First-principles data

Bi2MgSnO6 (No. 14) by r²SCAN, harmonic => r2SCAN frequency of the lowest optical mode at Γ (negative values denote imaginary frequencies) 48 cm^-1, highest zone-centre mode frequency from r²SCAN, neglecting LO–TO splitting 611 cm^-1, ω_min at cell-doubling q-points (r2SCAN, negative if imaginary) 31 cm^-1, most negative vibrational frequency with the r2SCAN meta-GGA (0 if all frequencies are real) 0 cm^-1, highest phonon frequency calculated with r2SCAN 622 cm^-1, avg. phonon freq. (DFT, r2SCAN) 296 cm^-1
Ag2HgSiSe4 (No. 121) by r²SCAN+rVV10, harmonic => r2SCAN frequency of the lowest optical mode at Γ (negative values denote imaginary frequencies) 8 cm^-1, highest zone-centre mode frequency from r²SCAN, neglecting LO–TO splitting 411 cm^-1, ω_min at cell-doubling q-points (r2SCAN, negative if imaginary) -13 cm^-1, most negative vibrational frequency with the r2SCAN meta-GGA (0 if all frequencies are real) -13 cm^-1, highest phonon frequency calculated with r2SCAN 425 cm^-1
MgAl2GeN4 (No. 31) by r²SCAN, harmonic => r2SCAN frequency of the lowest optical mode at Γ (negative values denote imaginary frequencies) 180 cm^-1, highest zone-centre mode frequency from r²SCAN, neglecting LO–TO splitting 802 cm^-1, ω_min at cell-doubling q-points (r2SCAN, negative if imaginary) 136 cm^-1, most negative vibrational frequency with the r2SCAN meta-GGA (0 if all frequencies are real) 0 cm^-1, highest phonon frequency calculated with r2SCAN 878 cm^-1, avg. phonon freq. (DFT, r2SCAN) 489 cm^-1
Cu2ZnSnSe2S2 (No. 42) by r²SCAN, harmonic => r2SCAN frequency of the lowest optical mode at Γ (negative values denote imaginary frequencies) 64 cm^-1, highest zone-centre mode frequency from r²SCAN, neglecting LO–TO splitting 316 cm^-1, ω_min at cell-doubling q-points (r2SCAN, negative if imaginary) 46 cm^-1, highest phonon frequency calculated with r2SCAN 328 cm^-1, avg. phonon freq. (DFT, r2SCAN) 169 cm^-1, edge wavenumber ratio ν_high/ν_low for the first gap in the r2SCAN lattice vibration spectrum (1 in the absence of a gap) 1.04
hexagonal antiperovskite Ba3SbN (P63/mmc) by r²SCAN, harmonic => r2SCAN frequency of the lowest optical mode at Γ (negative values denote imaginary frequencies) 30 cm^-1, highest zone-centre mode frequency from r²SCAN, neglecting LO–TO splitting 447 cm^-1, ω_min at cell-doubling q-points (r2SCAN, negative if imaginary) 6 cm^-1, most negative vibrational frequency with the r2SCAN meta-GGA (0 if all frequencies are real) 0 cm^-1, highest phonon frequency calculated with r2SCAN 447 cm^-1, avg. phonon freq. (DFT, r2SCAN) 122 cm^-1
CdAlSbTe (Pmn21) by r²SCAN+rVV10, harmonic => r2SCAN frequency of the lowest optical mode at Γ (negative values denote imaginary frequencies) 32 cm^-1, highest zone-centre mode frequency from r²SCAN, neglecting LO–TO splitting 328 cm^-1, ω_min at cell-doubling q-points (r2SCAN, negative if imaginary) 22 cm^-1, most negative vibrational frequency with the r2SCAN meta-GGA (0 if all frequencies are real) 0 cm^-1, highest phonon frequency calculated with r2SCAN 329 cm^-1, avg. phonon freq. (DFT, r2SCAN) 150 cm^-1
ordered Rb0.5Na0.5Hg2 (No. 191) by r²SCAN+rVV10, harmonic => r2SCAN frequency of the lowest optical mode at Γ (negative values denote imaginary frequencies) 27 cm^-1, highest zone-centre mode frequency from r²SCAN, neglecting LO–TO splitting 132 cm^-1, ω_min at cell-doubling q-points (r2SCAN, negative if imaginary) 10 cm^-1, most negative vibrational frequency with the r2SCAN meta-GGA (0 if all frequencies are real) 0 cm^-1, highest phonon frequency calculated with r2SCAN 138 cm^-1, avg. phonon freq. (DFT, r2SCAN) 68 cm^-1
AgCuGa2O4 (No. 187) by r²SCAN, harmonic => r2SCAN frequency of the lowest optical mode at Γ (negative values denote imaginary frequencies) 44 cm^-1, highest zone-centre mode frequency from r²SCAN, neglecting LO–TO splitting 741 cm^-1, ω_min at cell-doubling q-points (r2SCAN, negative if imaginary) 20 cm^-1, most negative vibrational frequency with the r2SCAN meta-GGA (0 if all frequencies are real) 0 cm^-1, highest phonon frequency calculated with r2SCAN 758 cm^-1, avg. phonon freq. (DFT, r2SCAN) 338 cm^-1
Ni3PdGe4 (P21/m) by r²SCAN, harmonic => r2SCAN frequency of the lowest optical mode at Γ (negative values denote imaginary frequencies) 63 cm^-1, highest zone-centre mode frequency from r²SCAN, neglecting LO–TO splitting 275 cm^-1, ω_min at cell-doubling q-points (r2SCAN, negative if imaginary) 36 cm^-1, most negative vibrational frequency with the r2SCAN meta-GGA (0 if all frequencies are real) 0 cm^-1, highest phonon frequency calculated with r2SCAN 275 cm^-1, avg. phonon freq. (DFT, r2SCAN) 173 cm^-1
CsGaO2 (No. 227) by r²SCAN, harmonic => r2SCAN frequency of the lowest optical mode at Γ (negative values denote imaginary frequencies) -138 cm^-1, highest zone-centre mode frequency from r²SCAN, neglecting LO–TO splitting 901 cm^-1, ω_min at cell-doubling q-points (r2SCAN, negative if imaginary) -138 cm^-1, most negative vibrational frequency with the r2SCAN meta-GGA (0 if all frequencies are real) -138 cm^-1, highest phonon frequency calculated with r2SCAN 901 cm^-1
MnTaO4 (P-1) by harmonic phonons (r²SCAN, with PBEsol+U's Born charges) => r2SCAN frequency of the lowest optical mode at Γ (negative values denote imaginary frequencies) 105 cm^-1, highest zone-centre mode frequency from r²SCAN, neglecting LO–TO splitting 807 cm^-1, ω_min at cell-doubling q-points (r2SCAN, negative if imaginary) 70 cm^-1, most negative vibrational frequency with the r2SCAN meta-GGA (0 if all frequencies are real) 0 cm^-1, highest phonon frequency calculated with r2SCAN 823 cm^-1, avg. phonon freq. (DFT, r2SCAN) 380 cm^-1
Ti4CN (No. 74) by r²SCAN, harmonic => r2SCAN frequency of the lowest optical mode at Γ (negative values denote imaginary frequencies) 205 cm^-1, highest zone-centre mode frequency from r²SCAN, neglecting LO–TO splitting 730 cm^-1, ω_min at cell-doubling q-points (r2SCAN, negative if imaginary) 83 cm^-1, most negative vibrational frequency with the r2SCAN meta-GGA (0 if all frequencies are real) 0 cm^-1, highest phonon frequency calculated with r2SCAN 730 cm^-1, avg. phonon freq. (DFT, r2SCAN) 363 cm^-1